Computed values

(101) surface of α-cristobalite SiO₂ with a single-silanol density of 4.9 nm⁻², C atom (in a molecule with no bond to the surface; bonded to 2 H and 2 C; C-C 1.52 Å) of intact adsorbed butanal, coverage 0.61 per nm² / HSE06 ΔSCF on r2SCAN+rVV10 geometries (remark: not checked against measurements; at best metastable, as a reacted form is lower) / core-level C 1s binding-energy shift (relative to C bonded to 2 H and 2 C in gaseous butanal, 1.52 and 1.52 Å from its heavy neighbours) -0.10 eV
clean monoclinic HfO₂(1̄11) surface, C atom (in C6H16NSi; bonded to 3 H and C; one of 4 alike) of reacted SiH3(NiPr2) (split into C6H16NSi (on O) and H (on Hf)), coverage 0.76 per nm² / PBEsol ΔSCF on r2SCAN+rVV10 geometries (remark: not checked against measurements; other products may be lower) / BE(C 1s) − BE(C 1s, C bonded to 3 H and C in SiH₃(NiPr₂) gas) -0.23 eV
Co(0001) (clean surface), C atom (bonded to 3 H and Si; one of 2 alike) of intact adsorbed SiMe2(NMe2)2, coverage 1.19 per nm² / RPBE ΔSCF on r2SCAN+rVV10 geometries (remark: not checked against measurements; the hole is probably overscreened in this small cell) / C 1s core-level shift relative to C bonded to 3 H and Si in gas-phase SiMe2(NMe2)2 after adding the work function of the adsorbate-free surface -0.10 eV
Ir(111) with a quarter monolayer of O adsorbed at fcc hollows in a (2×2) pattern, C atom (in CH3; bonded to 3 H, and to O of the surface) of reacted AlMeCl2 (split into AlCl2 (on Ir and O) and CH3 (on O)), coverage 0.98 per nm² / r2SCAN ΔSCF on r2SCAN+rVV10 geometries (remark: not checked against measurements; other products may be lower) / core-level C 1s binding-energy shift (relative to C bonded to 3 H and Al in gaseous AlMeCl2, after adding the adsorbate-free surface's work function) 0.64 eV / initial-state part of the C 1s shift (relative to C bonded to 3 H and Al in gaseous AlMeCl2, after adding the adsorbate-free surface's work function) 2.35 eV / final-state (screening) part of the C 1s shift (relative to C bonded to 3 H and Al in gaseous AlMeCl2, after adding the adsorbate-free surface's work function) -1.71 eV